Compound, Theory, E − E_initial [eV]
"Si: silicon with 1 C, 1 O and 1 H added, in charge state −1, structure 2fc93e", PBEsol, -0.70